DFT results

At the r²SCAN with independent particles and HSE06's gap, where absorption reaches 1 per μm level, Sn3Cs2S6 (space group C2/m, monoclinic) (gap: HSE06, wavelength: 490, thickness: 500) (remark: by direct transitions alone, 0.20 eV above the indirect gap) shows a photon energy at which the absorption coefficient reaches 1 μm⁻¹ of 1.52 eV.